First-principles data

When Ga3ZnZr4 (Pmm2) is calculated with r2SCAN, the wavelength of the dip in R(λ) is 530 nm and the minimum reflectance of the dip is 36 %.

We ran r2SCAN on GaIrMn (P-62m) and found that its net magnetization is 0.0 μ_B/atom.

When WTaTi2 (Imma) is calculated with r2SCAN, the spectral width of the indefinite-permittivity range is 0.00 eV and the average interband dielectric loss factor ε″ over the 800–2500 nm band is 38.

We ran r2SCAN on AlCuCoV (F-43m) and found that its V 3d orbital occupancy per atom is 4.0, its V 3d-band center vs. EF (occupied states) is -2.22 eV, its Co 3d orbital occupancy per atom is 7.9, its Co 3d-band center vs. EF (occupied states) is -2.40 eV, its Cu 3d orbital occupancy per atom is 9.7 and its Cu 3d-band center vs. EF (occupied states) is -3.92 eV.